H_i at the a-SiO$_2$/a-InGaZnO$_4$ interface (model no. 2) (4.0 Å deep in the amorphous SiO$_2$ measured from interface #2, number of bonds: 1 to O for charge +1 e, 1 to Si for charge -1 e) was studied in HISS (remark: one site in one model; shallow levels aren't counted; its depth differs with its charge), where its stable defect charge from VBM to CBM of amorphous InGaZnO$_4$ equals 1 e.